DFT results

Q: What does LAK on r²SCAN geometries give for an O atom (bonded to 3 In and 1 Zn; 3.68 Å from the defect) at interstitial H (charge -1; as H on metal; nearest metals In at 1.9 Å, In at 2.2 Å, Ga at 2.6 Å, Ga at 2.6 Å and Zn at 2.8 Å) in amorphous-phase InGaZnO$_{4}$ (remark: such values missed their lab check; a learned potential made the glass; usually not the lowest form at this charge)?
A: The quadrupole coupling C_Q of ¹⁷O is 2.75 MHz.

Task: estimate the transition-state theory on optB88-vdW//r²SCAN+rVV10 result for the reaction O-H* + AlMe2(OiPr) → O-AlMe2* + iPrOH (AlMe2(OiPr) = isopropoxodimethylaluminium) at a full inhibitor layer of bis(dimethylamino)dimethylsilane (bound by SiMe2(NMe2)2 + H* → SiC4H12N* + C2H7N; 2.1 per nm²), less one molecule per cell, on amorphous SiO$_{2}$ with 4.1 OH/nm² (cell footprint 1.45 nm², gas pressure set to 10 Pa) (remark: not checked against measurements; one patch of a glass that a learned potential made; the reference layer relaxed to a lower form; the slab has a lower form; with estimated vibrations).
Answer: Arrhenius activation energy of the reaction from the adsorbed state (250 °C) 0.68 eV, log10 of the rate constant of the reaction from the adsorbed state in s⁻¹ (250 °C) 6.5, log10 of the reverse rate constant in s⁻¹ (250 °C) 5.6, Arrhenius activation energy of desorption of the gaseous product (250 °C) 1.41 eV, log10 of the rate constant of desorption of the gaseous product in s⁻¹ (250 °C) 3.4 and log10 of the reaction probability per collision (250 °C) -0.1